Calculated properties

Within HISS, a Si dangling bond (backed by two N and one O) with added H near the interface of SiO2 on Si3N4 (0.7 Å into the a-Si3N4 from interface 2) (remark: one site in one model; shallow levels aren't counted; a lower structure may be missing) is found to have a charge state stable throughout the band gap of amorphous Si3N4 of 0.00 e.